DFT results

Within DFT (PBE), intermetallic RbLi2Au3 [P-3m1] (remark: doubtful: the cell and its end members may not have kept one structure) is found to have a formation energy referenced to the Pm-3m phases of RbAu and LiAu of 77.33 meV per atom.